| crystal | space group | system | theory | (ρλ)_c [10⁻¹⁶ Ω m²] |
|---|---|---|---|---|
| rhombohedral V-W compound V4W | R-3m | - | r2SCAN | 5.848 |
| BaAuGa2Si | I4mm | - | r2SCAN | 33.54 |
| tetragonal Pt-Au compound PtAu | P4/nmm | m/n superlattice, m = 2, n = 2 | PBEsol | 10.96 |
| SrPd2Si2 | I4/mmm | - | r2SCAN | 11.84 |